Q: What does r2SCAN give for hexagonal V5P3 [P6_3/mcm, hexagonal]?
A: The density ρ is 5.81 g/cm3.